magnesium cadmium zinc sulfide (MgCdZn2S4) in #160 by HSE06 => calculated lowest direct band-gap energy E_dir 2.790 eV
ZrFeRhGa in F-43m by HSEsol => volume per atom 14 Å3/atom
calcium lead chloride (CaPbCl4) in #123 by PBEsol => effective mass of electrons 0.42 m0
platinum phosphide (Pt3P2) in #115 by MACE-MPA-0 (machine-learned potential) (remark: without LO-TO splitting) => highest-frequency Γ mode without LO–TO splitting 403 1/cm
potassium sodium bismuth bromide (KNa2BiBr6) in #146, under biaxial strain of +0.8% in the (0001) plane by PBEsol (remark: without LO-TO splitting) => highest-frequency Γ mode without LO–TO splitting 162 1/cm
CoPSe in #198 by r2SCAN => volume per atom 14 Å3/atom
NaLi2As in Fm-3m by AM05 => calculated VBM–CBM gap 1.1 eV
W2Ga in I4/mcm by HSE06 => min. optical phonon freq. at Γ (imag. as negative) 90.01 1/cm